Compound; System; Theory; Remark; Result
clean (110) surface of molybdenum; "surface Mo atom (bonded to 10 Mo, and to 2 C of the adsorbate; 0.1 Å above the adsorbate-free surface's top heavy atom; one of 2 alike) beside intact adsorbed Ru(EtCp)2, surface coverage 0.89 nm⁻²"; r2SCAN ΔSCF on r2SCAN+rVV10 geometries; "its lab check passed, but had no case like this; partly dissociated, with a bond stretched by over 18%"; "Mo 3d5/2 binding energy (referenced to the Fermi level, calibrated to one measured line) 227.70 eV; binding energy offset of the molybdenum 3d5/2 photoemission peak from the substrate's own peak -0.19 eV; Mo 3d5/2 XPS shift due to initial-state effects, measured from the substrate's own peak -0.10 eV; final-state term of ΔEB(Mo 3d5/2) relative to the substrate peak -0.09 eV"
amorphous Al2O3 with 7.2 OH per nm²; Mo atom (bonded to 5 Cl, and to O of the surface) of intact adsorbed MoCl5, coverage 0.90 per nm²; PBEsol ΔSCF on r2SCAN+rVV10 geometries; "its lab check passed, but had no case like this; one small patch, and a learned potential made the glass; the surface is metastable, as it has a lower form; its calibration, in a metal, may not carry over; less sure, as electrons probably drifted into a level that the hole pulls down; about the mean of a spin-split line; less sure for a transition metal in a compound"; BE(Mo 3d5/2) relative to E_vac of the surface prior to adsorption (single-line experimental calibration) 236.56 eV